Simulation summary

Y₄NiS₃ (space group P2/c) by DFT (r2SCAN) → average volume per atom 21.6 Å3/atom
ScHf₂P₃ (space group Pnma) by DFT (r2SCAN) → average volume per atom 18.1 Å3/atom
CaNiRhGa₂ (space group I-4m2) by DFT (r2SCAN) → average volume per atom 17.3 Å3/atom
MgNi₆As₄ (space group P-6m2) by DFT (r2SCAN) → average volume per atom 13.3 Å3/atom
AgTeSeCl (space group P2₁/c) by r2SCAN+rVV10 → average volume per atom 27.0 Å3/atom
Ca₃ZnIn₂ (space group Cmmm) by DFT (r2SCAN) → average volume per atom 27.1 Å3/atom
RbNa₂MnCl₆ (space group P1) by r2SCAN+U+rVV10 → average volume per atom 26.0 Å3/atom
Zn₅Al₃ (space group R-3m) by DFT (r2SCAN) → average volume per atom 15.1 Å3/atom
Li₂HoBiS₄ (space group P2/m) by DFT (r2SCAN) → average volume per atom 20.9 Å3/atom
MnCrTi₃(PO₄)₆ (space group P1) by r2SCAN+U → average volume per atom 12.6 Å3/atom
ScTi₅In₆ (space group Immm) by DFT (r2SCAN) → average volume per atom 19.8 Å3/atom
Zr3Zn3C (space group Fd-3m) by DFT (r2SCAN) → average volume per atom 16.1 Å3/atom